formula & symmetry & case & method & states at Fermi level [per eV per atom] \\
\hline
Dy₆Ni₂Ge & Immm, #71 & no spin & r2SCAN & 0.859 \\